{"formula": "Zn-Ti co-doped wurtzite AlN with 8.33% Zn and 8.33% Ti on the cation sites", "case": "film orientation (0001), 0% biaxial strain, Al40Zn4Ti4N48 simulation cell, one quasi-random structure", "xc": "r2SCAN+rVV10", "remark": "this method missed its lab check", "k_t² [%]": 8.2}
{"formula": "gas-phase reaction BeEt2 → BeHEt + C2H4", "xc": "transition-state theory on r2SCAN-D4//PBE0-D3(BJ)", "remark": "not checked against measurements; the saddle lies below the separated products", "log10 of the first-order rate coefficient at the high-pressure limit, in s⁻¹, at 200 °C": -0.4, "log10 of the first-order rate coefficient at the high-pressure limit, in s⁻¹, at 300 °C": 1.9, "log10 of the first-order rate coefficient at the high-pressure limit, in s⁻¹, at 400 °C": 3.5}
{"formula": "LuNi2 Laves phase", "sg": "Fd-3m", "case": "r2SCAN structure", "xc": "LAK + Boltzmann transport with a constant mean free path", "remark": "not checked against measurements", "three-axis average of the transverse orbital MR at a field-mean free path product of 100 T nm [%]": 1.4, "three-axis average of the transverse orbital MR at a field-mean free path product of 1000 T nm [%]": 54, "orbital contribution to the longitudinal magnetoresistance at Bλ = 100 T nm, averaged over x, y and z [%]": 0.78, "orbital contribution to the longitudinal magnetoresistance at Bλ = 1000 T nm, averaged over x, y and z [%]": 20}
{"formula": "wurtzite GaN", "sg": "P63mc, no. 186", "case": "(O_N–Li_Ga) defect complex, energetically preferred configuration in each charge state", "xc": "HSEsol", "remark": "not checked against measurements", "charge-state -1 relaxation volume, Fermi level pinned to the valence band edge [Å^3]": 0.2, "Ω_rel for q = -1 with E_F at the conduction-band minimum [Å^3]": -5.6, "formation energy shift per percent of tensile biaxial (001) strain, q = -1, at E_F = E_V [meV/%]": 9, "dE_f/dε for uniaxial stress ∥ [100] (ε > 0 in tension, q = -1, E_F = E_VBM, min. over orientations) [meV/%]": 0, "formation energy change per unit tensile strain under [100] uniaxial stress, highest value over orientations, q = -1, E_F at the valence band maximum [meV/%]": 8}
{"formula": "layered hexagonal (held flat) AlN with B on 25% of the cation sites, with the dopants filling whole columns along c", "case": "stress-free, Al36B12N48 cell", "xc": "DFT (LDA)", "remark": "the same calculation in HSE06 missed its lab check", "calculated E_g (counting any defect levels) [eV]": 3.18}
{"formula": "the transition state of the gas-phase reaction Hf(N(CH3)2)4 + SiH3NHSiH3 → Hf(N(SiH3)2)(N(CH3)2)3 + HN(CH3)2", "case": "singlet path; second reactant: a molecular model of an imide bridge; surface modeled: silicon nitride", "xc": "ωB97X-D3(BJ)", "r(Hf–N) for the bond being broken [angstrom]": 2.22, "Mayer bond order of the breaking Hf–N bond": 0.66, "r(H–N) for the bond being broken [angstrom]": 1.20, "Mayer bond order of the breaking H–N bond": 0.52, "length of the forming Hf–N bond [angstrom]": 2.41, "Mayer's bond order for the nascent hafnium-nitrogen bond": 0.39}
{"formula": "Rh Σ5 (001) twist GB (fcc) with Ag", "case": "one solute per 0.72 nm² of GB, occupying the Rh site that is most compressed", "xc": "DFT-r2SCAN", "remark": "this method missed its lab check", "E_seg vs. substitutional solute in bulk Rh (E_seg < 0: segregation favored) [eV]": -0.01}
{"formula": "F⁻ binding to [CdF(H2O)5]⁺ in water (giving [CdF2(H2O)4] + H2O)", "xc": "r2SCAN-D4/SMD//B3LYP-D4 with no outer waters", "remark": "the same calculation in ωB97M-V/SMD missed its lab check; the method's mean absolute error on like measurements is 8.8 log units", "log stability constant (log₁₀ K) at 25 °C": 10.7}
{"formula": "Ta_Ni in the outermost plane of δ-Ni2Si(100) (Ni termination)", "case": "b < a < c setting", "xc": "BEEF-vdW on rescaled rev-vdW-DF2 geometries", "remark": "the same calculation in rev-vdW-DF2 missed its lab check on pure metals; the clean slab may be magnetic; run without spin, though it may be magnetic", "Ta_Ni defect formation energy (μ_Ta from solid Ta, μ_Ni from ferromagnetic bulk Ni) [eV]": 1.59}
{"formula": "methylated a-SiO2 (SiOCH model) with 2.8 Si-CH3 and 1.4 OH per nm²", "case": "reaction O-H* + HfCpCl3 → O-HfCl3* + CpH (HfCpCl3 = trichloro(cyclopentadienyl)hafnium), 10 Pa gas pressure, 1.45 nm² cell", "xc": "transition-state theory on ωB97M-V//r2SCAN+rVV10", "remark": "r2SCAN+rVV10 missed its lab check on sticking probabilities; one patch of a glass that a learned potential made; the slab may have a lower form; with estimated vibrations", "log k (base 10, k in s⁻¹) for the surface reaction from the adsorbed state at 250 °C": 0.2}
{"formula": "activated complex in the gas-phase reaction between MoOF4 and Si(NH2)(OSiH3)3 yielding MoO(NH2)F3 and SiF(OSiH3)3", "case": "singlet path; second reactant: a molecular model of an amino group on oxide; surface modeled: silicon oxynitride", "xc": "ωB97X-D3(BJ)", "modulus of the imaginary frequency ω‡ [cm⁻¹]": 61, "q_Hirshfeld (first reactant fragment) [e]": 0.04}
{"formula": "reaction of the silicon oxynitride model cluster Si(OSiH3)2(NH2)-OSiH3 with HF and H3O⁺ in water to break the Si–O bond", "case": "3 additional explicit water molecules, 1 M preassociated etchant, associative pathway", "xc": "ωB97M-V/C-PCM//B3LYP-D4", "remark": "this method missed its lab check; in ωB97M-V/SMD it lies below a neighboring minimum, so is no barrier from that side", "ΔG‡ for H transfer via TS3 measured from the separated reactants at 25 °C [kJ mol⁻¹]": -21.1}
{"formula": "gaseous PF2Br⁺", "case": "doublet, cation of: bromodifluorophosphine", "xc": "ωB97X-D3(BJ)", "zero-point vibrational energy [eV]": 0.211}
{"formula": "NiSi thermal ALD (Ni(acac)2 → Si2Cl6 → H2) on Ni/Si-terminated NiSi(111)", "case": "doses: 10 Pa for 2 s then 100 Pa for 10 s then 100 Pa for 10 s, with 5 s purges, acac: acetylacetonate", "xc": "a mean-field microkinetic model on RPBE//rev-vdW-DF2 (worse than guessing on published processes)", "remark": "this model missed its lab check; growth from the precursor alone may be false; the model has no sink for the precursor's carbon, so any that stays limits growth; saturation is unsure, as dense layers rebuild the surface; no growth of NiSi; that may be false, as this functional puts deposition too far uphill", "net GPC (Ni, 400 °C) [atoms/nm²]": 0.00, "net GPC (Si, 400 °C) [atoms/nm²]": 0.00}
{"formula": "amorphous HfO2 between Pt(111) electrodes", "case": "Hf atom (bonded to 6 O at 2.05 to 2.44 Å and 2 Pt at 2.99 to 3.43 Å; 3.0 Å into the amorphous HfO2 from the electrode's outer plane) in a stack", "xc": "r2SCAN ΔSCF", "remark": "atoms' shifts narrowly missed their lab check; one small model of the interface; the stack has a lower, rebuilt form; the oxide's binding energies are probably too high", "Hf 4f binding-energy shift from gaseous HfF4 (Fermi-level reference for the solid, vacuum-level reference for the gas) [eV]": -9.32}
{"formula": "wurtzite Al0.75Sc0.25N with La on 8.33% of the cation sites", "case": "(0001) film at -2% biaxial strain, one quasi-random Al32Sc12La4N48 cell, uniform polarization reversal through the layered hexagonal structure", "xc": "DFT (LDA)", "remark": "not checked against measurements", "ΔE(reversed − initial), same dopant site occupancy [meV per formula unit]": 19.9, "ferroelectric polarization P_s along c, half of the total reversal 2P_s [μC/cm²]": 122.2}
{"formula": "ZrC", "sg": "Fm-3m", "case": "slip by 1/2[1-10] on (111)", "xc": "LDA on r2SCAN geometries", "remark": "not checked against measurements", "unstable stacking energy, atoms relaxed only perpendicular to the fault plane [mJ/m²]": 3565}
{"formula": "dissociation of PtF4 into PtF3 and F in the gas phase", "xc": "CCSD(T)//ωB97X-D3(BJ)", "remark": "not checked against measurements", "bond cleavage energy at 0 K [eV]": 2.94}
{"formula": "the transition state of the gas-phase protolysis WCl5 + N2H4 → W(NH2NH)Cl4 + HCl", "case": "doublet path, step 2 of 2", "xc": "ωB97X-D3(BJ)", "modulus of the imaginary frequency ω‡ [cm⁻¹]": 337, "chlorine–hydrogen interatomic distance for the additional bond joining the reactants [angstrom]": 2.27, "Mayer bond order of the additional Cl–H bond between the two reactants": 0.14, "q_Hirshfeld (first reactant fragment) [e]": -0.37, "excess of spin-up over spin-down electrons on the first reactant's atoms": 0.96}
{"formula": "Ir", "sg": "Fm-3m, no. 225", "case": "F hopping between interstitial positions", "xc": "r2SCAN+rVV10 + harmonic transition-state theory on rescaled r2SCAN geometries and vibrations", "remark": "not checked against measurements; most of the impurity would be trapped at vacancies, so a measured diffusivity would be lower", "log10 diffusivity (m²/s, T = 100 °C)": -27.1, "log10 diffusivity (m²/s, T = 400 °C)": -17.7, "log10 diffusivity (m²/s, T = 800 °C)": -13.3, "effective activation energy of diffusivity, −k_B d(ln D)/d(1/T), at 400 °C [eV]": 1.57, "common logarithm of the diffusion frequency factor D₀ in m²/s at 400 °C": -6.0}
{"formula": "disordered RuO2 layer on Ru(0001), with 3.8 OH per nm² (a model of ruthenium's native oxide) versus amorphous HfO2 with 6.7 OH per nm²", "case": "initial uptake of tetrakis(dimethylamido)hafnium after the inhibitor (dimethylamino)trimethylsilane (100 Pa; a layer with a one-molecule gap in each cell wherever it stays), precursor pressure of 10 Pa", "xc": "transition-state theory on optB88-vdW//r2SCAN+rVV10 (no better than guessing on published processes)", "remark": "r2SCAN+rVV10 missed its lab check on sticking probabilities; first steps on ideal surfaces, not a film's selectivity; one patch of a glass that a learned potential made; this approach missed its lab check on selectivity; uptake on HfO2 is rough; uptake on oxidised Ru is rough", "log₁₀ of the uptake-rate ratio of oxidized Ru to HfO2 at 150 °C": -3.8, "log₁₀ of the uptake-rate ratio of oxidized Ru to HfO2 at 250 °C": -4.3}
{"formula": "β-Si3N4", "case": "N_i defect, charge -2, spin 1/2, about C1 symmetry, nucleus: N with 3 Si at 1.69 to 1.74 Å, 4.23 Å from the atom with the most spin", "xc": "DD-PBE0 on HSE06 geometries", "remark": "this charge is never the stable one", "isotropic hyperfine parameter A_iso of ¹⁴N [MHz]": 2.90, "axial part b of the ¹⁴N hyperfine interaction (A∥ = a_iso + 2b) [MHz]": 1.04, "¹⁴N quadrupole coupling constant e²qQ/h [MHz]": -2.30, "spin-up minus spin-down electron count in the atom's Voronoi cell [electrons]": 0.018}
{"formula": "tetragonal (P42/nmc) ZrO2", "case": "clamped to the polar phase's (001) plane at -1% biaxial strain, in its own lowest orientation", "xc": "DFT (LDA)", "remark": "not checked against measurements", "calculated E_g [eV]": 4.03}
{"formula": "a-InGaZnO4 model prepared by cooling at 270 K/ps", "case": "O atom (bonded to 1 In and 2 Ga; 2.61 Å from the defect) at an O vacancy holding one H (charge -1; as H on metal; the missing O was bonded to 2 In and 2 Zn; nearest metals Zn at 1.7 Å, Zn at 1.9 Å, In at 2.7 Å, In at 2.7 Å and Ga at 3.2 Å)", "xc": "HSE06 on r2SCAN geometries", "remark": "such values missed their lab check; a learned potential made the glass; metals trap two of the electrons, and in HSE06 such forms are almost never as stable as charge +1; includes a lasting rearrangement of the glass", "¹⁷O C_Q [MHz]": 4.96}